Simulation summary

1. orthorhombic Zr3O4 (Amm2): PBEsol bulk modulus 216 GPa
2. triclinic CrBaP2O7 (P-1): r²SCAN+U bulk modulus 57 GPa
3. monoclinic AgGeAsSe3 (Cc): r2SCAN bulk modulus 30 GPa
4. rhombohedral AlSi8As (R3m): r²SCAN+rVV10 bulk modulus 93 GPa
5. cubic TaTi7N8 (Fm-3m): r2SCAN bulk modulus 303 GPa
6. Pt3AsTe (R-3m): r²SCAN+D4 bulk modulus 79 GPa
7. orthorhombic BeSiO3 (C222): r2SCAN bulk modulus 137 GPa
8. monoclinic Lu3NaSi2O9 (P21/c): r2SCAN bulk modulus 126 GPa
9. hexagonal Pd3Li2 (P63/mmc): r2SCAN bulk modulus 102 GPa
10. triclinic W3Bi17O33 (P1): r²SCAN+U bulk modulus 47 GPa
11. orthorhombic Fe5B6 (Cmmm): r2SCAN bulk modulus 237 GPa
12. AlHf7N8 (P3m1): r2SCAN bulk modulus 262 GPa
13. monoclinic TaAlO4 (C2/m): r2SCAN bulk modulus 202 GPa
14. tetragonal Al3W5 (P4/mmm): r2SCAN bulk modulus 222 GPa
15. LuScTe2 (P-3m1): r²SCAN+rVV10 bulk modulus 70 GPa
16. hexagonal ZnLu2S4 (P63mc): r2SCAN bulk modulus 75 GPa
17. cubic LaSr7O8 (Fm-3m): r²SCAN+rVV10 bulk modulus 102 GPa
18. orthorhombic CdSbAs (I212121): r2SCAN bulk modulus 37 GPa
19. Co2RhS4 (Imma): r2SCAN bulk modulus 106 GPa
20. orthorhombic V3CrSr4O12 (Cmmm): r²SCAN+U bulk modulus 184 GPa
21. monoclinic Bi5Sn2In5 (C2/m): r²SCAN+rVV10 bulk modulus 46 GPa
22. rhombohedral Li2BC (R3m): PBEsol bulk modulus 87 GPa
23. Sc2Tc3Rh (P63/mmc): r2SCAN bulk modulus 197 GPa
24. trigonal NiSiTeO6 (P312): r²SCAN+U bulk modulus 171 GPa